{"compound": "Zr₃Pt₄Sb₄", "space_group": "I-42m", "method": "optB88-vdW", "calculated widest band gap in the vicinity of the Fermi level [eV]": 0.949, "calculated gap between the highest occupied and lowest unoccupied levels [eV]": 0.949}
{"compound": "(101)-oriented Ag₉Cu surface", "space_group": "P4/m", "system": "t_film = 6.8 Å", "method": "r²SCAN", "average nearest-neighbor distance [Å]": 2.753, "film thickness measured between the outermost atomic centers [Å]": 5.907, "shortest interatomic distance [Å]": 2.699}
{"compound": "(100)-oriented Co₃Si surface", "space_group": "I4/mmm", "system": "t_film = 3.5 Å", "method": "PBEsol+SOC", "calculated bandgap [eV]": 0.0, "expt.": "bulk Co3Si (phase not stated): band gap 0 eV (metallic, no gap)"}
{"compound": "Ti2ZnAl3", "space_group": "Cmmm", "method": "PET-MAD-S 1.6 (machine-learned potential)", "volume per atom [Å^3/atom]": 15}